formula; case; method; remark; kinetic isotope effect on the reverse rate, hydrogen over deuterium (at 125 °C); kinetic isotope effect on the reverse rate, hydrogen over deuterium (at 400 °C)
near-interface Si dangling bond with three Si back-bonds at HfO2/Si(001); 0.7 Å into the Si from interface 2, the lower (001) face of Si against HfO2, total charge 0, reaction: Si• + HCl → Si-Cl + H; r2SCAN + harmonic transition-state theory; "one path at one site in one model; the released atom ends up bonded, not free; the products have a lower arrangement; only H's modes are counted; no tunnelling; not checked against measurements"; 2.4; 1.8
O vacancy in the vicinity of the a-In3GaZn2O8/a-Al2O3 interface; 2.6 Å into the amorphous In3GaZn2O8 from interface 1, total charge +1, reaction: H in the O vacancy → the vacancy + H on a nearby anion; r2SCAN + harmonic transition-state theory; "one path at one site in one model; an end point may not be fully relaxed; may include a change elsewhere in the stack; more than one step, with one saddle converged; the path dips below its end; the products have a lower arrangement; only H's modes are counted; no tunnelling; not checked against measurements"; 5.1; 2.7
threefold-coordinated Si with a dangling bond and three Si neighbours near the interface of SiO2 with Si0.75Ge0.25(001) pseudomorphically strained to Si; 0.8 Å into the Si0.75Ge0.25 from interface 2, total charge 0, reaction: Si• + HF → Si-F + H; r2SCAN + harmonic transition-state theory; "one path at one site in one model; the released atom ends up bonded, not free; the products have a lower arrangement; only H's modes are counted; no tunnelling; not checked against measurements"; 2.0; 1.6
regular O site near the interface between amorphous InGaZnO4 and amorphous Al2O3 on top of it; 3.8 Å into the amorphous InGaZnO4 from interface 1, total charge +1, reaction: O-H → H on another O, sought towards the channel's middle; r2SCAN + harmonic transition-state theory; "one path at one site in one model; only H's modes are counted, with one too many at the saddle; no tunnelling; not checked against measurements"; 2.1; 1.5
an N dangling bond (backed by two Si) near the interface of Si3N4 on Si(001); 1.6 Å into the amorphous Si3N4 from interface 2, total charge +1, reaction: N-H → bare N + H in a nearby bond; r2SCAN + harmonic transition-state theory; "one path at one site in one model; the atom ends bonded to another, not bare; a carrier stays in the bands, so the reacting atoms have another charge; only H's modes are counted, with one too many at the saddle; no tunnelling; not checked against measurements"; 1.7; 1.3
SiO2 on Si(001), model 3; Si dangling bond (backed by three Si, a model of the Pb1 centre) near the interface, 1.0 Å into the Si from interface 1, total charge +1, reaction: Si-H → bare Si + H in a nearby bond; r2SCAN + harmonic transition-state theory; "one path at one site in one model; only H's modes are counted; no tunnelling; the same calculation in HSE06 missed its lab check"; 1.8; 1.6
arsenic dangling bond with two Ga back-bond neighbors near the interface between Al2O3 and As-terminated GaAs(001); 0.7 Å into the GaAs from interface 1, the upper As-terminated (001) face of GaAs against Al2O3, total charge +1, reaction: As-H + H in a bond of the channel → bare As + H2; r2SCAN + harmonic transition-state theory; "one path at one site in one model; the bonds that change differ from those named; an end point may not be fully relaxed; a higher saddle may be missing; more than one step, with one saddle converged; only H's modes are counted, with one too many at the saddle; no tunnelling; not checked against measurements"; 1.5; 1.4
an O vacancy near the interface of amorphous SiO2 on amorphous InGaZnO4 (model 2); 1.8 Å into the amorphous SiO2 from interface 1, total charge 0, reaction: Si-Si + a free H atom → Si• + H-Si, or a bridge of H; r2SCAN + harmonic transition-state theory; "one path at one site in one model; may include a change elsewhere in the stack; only H's modes are counted; no tunnelling; not checked against measurements"; 4.1; 2.3
oxygen vacancy (V_O) in the vicinity of the GeO2/Ge(001) interface; 0.6 Å into the amorphous GeO2 from interface 1, total charge 0, reaction: Ge-Ge + HF → Ge-F + H-Ge; r2SCAN + harmonic transition-state theory; "one path at one site in one model; the bonds that change differ from those named; may include a change elsewhere in the stack; the products have a lower arrangement; only H's modes are counted, with one too many at the saddle; no tunnelling; not checked against measurements"; 0.8; 0.9
a C dangling bond (backed by three C, a C on a Si site of the top layer) near the interface of SiO2 on the polar faces of 4H-SiC (model 4); 0.9 Å into the 4H-SiC from interface 1, the Si face, (0001), of 4H-SiC against SiO2, total charge +1, reaction: C-H + H on an anion → bare C + H2; r2SCAN + harmonic transition-state theory; "one path at one site in one model; only H's modes are counted; no tunnelling; the same calculation in HSE06 missed its lab check"; 2.3; 2.1
regular O site near the interface between amorphous InGa3Zn2O8 and amorphous HfO2 on top of it; 5.8 Å into the amorphous HfO2 from interface 1, total charge +1, reaction: O-H → H on another O, sought towards the channel's middle; r2SCAN + harmonic transition-state theory; "one path at one site in one model; only H's modes are counted; no tunnelling; not checked against measurements"; 3.6; 2.4
As_2O≡Ga• defect near the interface of Al2O3 on cation-ended In0.5Ga0.5As(001); 0.5 Å into the In0.5Ga0.5As from interface 1, the upper cation-terminated (001) face of In0.5Ga0.5As against Al2O3, total charge +1, reaction: Ga-H → bare Ga + H in a nearby bond; r2SCAN + harmonic transition-state theory; "one path at one site in one model; the bonds that change differ from those named; a higher saddle may be missing; only H's modes are counted; no tunnelling; not checked against measurements"; 1.7; 1.5
Si dangling orbital (•Si≡Ge2O) in the near-interface region of HfO2/SiO2 on (001)-oriented Si0.75Ge0.25 strained to the Si lattice; 0.4 Å into the Si0.75Ge0.25 from interface 4, the lower (001) face of Si0.75Ge0.25 against SiO2, total charge -1, reaction: Si-H → bare Si + H in a nearby bond; r2SCAN + harmonic transition-state theory; "one path at one site in one model; the bonds that change differ from those named; only H's modes are counted; no tunnelling; the same calculation in HSE06 missed its lab check"; 2.7; 1.9
O vacancy in the vicinity of the a-In2O3/a-HfO2 interface; 2.4 Å into the amorphous In2O3 from interface 1, total charge 0, reaction: the O vacancy + H2 → 2 H on its cations; r2SCAN + harmonic transition-state theory; "one path at one site in one model; a route with other bond changes is lower; may include a change elsewhere in the stack; only H's modes are counted; no tunnelling; not checked against measurements"; 1.9; 1.6
near-interface Si dangling bond with three Si back-bonds at Al2O3/Si(001); 0.9 Å into the Si from interface 1, the upper (001) face of Si against Al2O3, total charge 0, reaction: Si• + HF → Si-F + H; r2SCAN + harmonic transition-state theory; "one path at one site in one model; the released atom ends up bonded, not free; more than one step, with one saddle converged; only H's modes are counted; no tunnelling; not checked against measurements"; 2.1; 1.7
an O vacancy near the interface of amorphous HfO2 on amorphous In3GaZn2O8; 0.5 Å into the amorphous In3GaZn2O8 from interface 1, total charge +1, reaction: H in the O vacancy → the vacancy + H on a nearby anion; r2SCAN + harmonic transition-state theory; "one path at one site in one model; the products have a lower arrangement; only H's modes are counted; no tunnelling; not checked against measurements"; 4.2; 2.4